Calculated properties

C4H10N2S4 (P2_1/c, #14), shear strain of +4.5% between the [010] and [001] directions by r2SCAN+D4 -> reciprocal of the direction-averaged inverse hole effective mass 1.346 m_0
GaAlPAs (Pmm2), +2.25% biaxial strain in the (100) plane, other dimensions held by QSGW -> computed bandgap 2.08 eV
Cu2MnI4 (Fmm2) by DFT-r2SCAN (remark: doubtful) -> electron effective mass 2.38 m_0
BaSnHf2O6 (Fm-3m, #225) by DFT-HSE06 (remark: doubtful) -> reciprocal of the direction-averaged inverse hole effective mass 0.846 m_0
YSc4InN6 (P3m1) by DFT-r2SCAN -> electron effective mass 0.39 m_0
V2AgO6 (P-1), at 8 GPa by DFT-PBEsol -> cell volume per atom 10.7 Å³/atom
SrCu2O3 (Cmmm, #65), shear strain of +2.4% between the [001] and [010] directions by vdW-DF -> computed bandgap 0.00 eV
CsKMgPb (P2_1/m, #11) by DFT-r2SCAN -> shortest interatomic distance involving Pb 2.826 Å